Simulation summary

Si(100)-(2×1), with one H on each dimer atom, etch step H2O2(g) → H2O (near the surface, with no covalent bond to it) + O (on its neighbour Si and the site's own Si), with the surface's Si-Si (the named bond) parted (the first reaction of H2O2 near the Si-Si back bond of (*Si)2(*SiH)SiF), 1.18 nm² cell; r2SCAN+rVV10; O-O distance at the transition state (a bond that the reaction breaks) 1.66 Å; lower bound on the transition state's imaginary frequency 382 cm-1